DFT results

Q: What does r²SCAN give for Ga2BiSbO8 (Immm) (on the lattice of Al2BiSbO8)?
A: The mean distance to the nearest neighbour is 1.951 Å and the mean distance from the Ga site to its 6 nearest neighbours is 1.954 Å.

Q: What does r²SCAN give for CsNaMg2As2 (P4mm) (on the lattice of CsNaMg2P2)?
A: The mean distance to the nearest neighbour is 2.893 Å and the mean distance from the As site to its 4 nearest neighbours is 2.668 Å.

Task: estimate the PBEsol result for MoCu3 (Pmmn) (on the lattice of MoNi3).
Answer: mean distance to the nearest neighbour 2.440 Å and mean distance from the Cu site to its 12 nearest neighbours 2.526 Å

Task: estimate the r²SCAN result for Mg2CdZn2O5 (R-3m) (uniaxially strained by +1.5% along [1-100], zero transverse strain).
Answer: mean distance to the nearest neighbour 2.150 Å, shortest distance from O to its first shell of neighbours 2.115 Å and longest distance from O to its first shell of neighbours 2.340 Å

Q: What does r²SCAN give for orthorhombic BeSiN2 (Pna21) (+1.6% biaxial strain in the (001) plane, other dimensions held)?
A: The mean distance to the nearest neighbour is 1.758 Å, the shortest distance from Be to its first shell of neighbours is 1.778 Å and the longest distance from Be to its first shell of neighbours is 1.811 Å.

Q: What does r²SCAN give for HfZrSi2O8 (I-4) (+2.4% biaxial strain in the (001) plane, other dimensions held)?
A: The mean distance to the nearest neighbour is 1.756 Å, the shortest distance from Zr to its first shell of neighbours is 2.196 Å and the longest distance from Zr to its first shell of neighbours is 2.294 Å.

Task: estimate the HSE06 result for LiScSn2O6 (R3) (uniaxially strained by +2.4% along [0001], zero transverse strain).
Answer: mean distance to the nearest neighbour 2.047 Å, shortest distance from Li to its first shell of neighbours 2.058 Å and longest distance from Li to its first shell of neighbours 2.058 Å

Task: estimate the r²SCAN result for Ca2Hf3O8 (C2/m) (shear strain of +2.25% between the [100] and [010] directions).
Answer: mean distance to the nearest neighbour 2.102 Å, shortest distance from Hf to its first shell of neighbours 2.026 Å and longest distance from Hf to its first shell of neighbours 2.198 Å